Within G0W0@ωB97X-D3(BJ)//ωB97X-D3(BJ), gaseous WF3Cl3 (name: trichlorotrifluorotungsten) (remark: not checked against measurements) is found to have a BE of occupied level 19 (levels counted from the highest, degeneracies grouped) of 37.6 eV.

gaseous Mo(CO)4(CNMe) (name: tetracarbonyl(methyl isocyanide)molybdenum) was studied in G0W0@ωB97X-D3(BJ)//ωB97X-D3(BJ) (remark: not checked against measurements), where its BE of occupied level 19 (levels counted from the highest, degeneracies grouped) equals 34.1 eV.

Within G0W0@ωB97X-D3(BJ)//ωB97X-D3(BJ), gaseous MoCl4(OEt) (name: tetrachloro(ethoxo)molybdenum) (remark: not checked against measurements) is found to have a BE of occupied level 19 (levels counted from the highest, degeneracies grouped) of 14.9 eV, a BE of occupied level 20 (levels counted from the highest, degeneracies grouped) of 16.2 eV, a BE of occupied level 21 (levels counted from the highest, degeneracies grouped) of 17.5 eV, a BE of occupied level 22 (levels counted from the highest, degeneracies grouped) of 17.7 eV, a BE of occupied level 23 (levels counted from the highest, degeneracies grouped) of 21.7 eV and a BE of occupied level 24 (levels counted from the highest, degeneracies grouped) of 24.4 eV.

Within G0W0@ωB97X-D3(BJ)//ωB97X-D3(BJ), gaseous MoCpCl(CO)2 (name: dicarbonylchloro(cyclopentadienyl)molybdenum) (remark: not checked against measurements; a ground state's spin is unsure) is found to have a BE of occupied level 19 (levels counted from the highest, degeneracies grouped) of 23.5 eV, a BE of occupied level 20 (levels counted from the highest, degeneracies grouped) of 23.5 eV, a BE of occupied level 21 (levels counted from the highest, degeneracies grouped) of 27.9 eV and a BE of occupied level 22 (levels counted from the highest, degeneracies grouped) of 34.1 eV.

gaseous W(CO)4(NMe3) (name: tetracarbonyl(trimethylamine)tungsten) was studied in G0W0@ωB97X-D3(BJ)//ωB97X-D3(BJ) (remark: not checked against measurements), where its BE of occupied level 19 (levels counted from the highest, degeneracies grouped) equals 17.7 eV, its BE of occupied level 20 (levels counted from the highest, degeneracies grouped) equals 18.0 eV, its BE of occupied level 21 (levels counted from the highest, degeneracies grouped) equals 18.6 eV, its BE of occupied level 22 (levels counted from the highest, degeneracies grouped) equals 21.3 eV, its BE of occupied level 23 (levels counted from the highest, degeneracies grouped) equals 24.3 eV and its BE of occupied level 24 (levels counted from the highest, degeneracies grouped) equals 30.2 eV.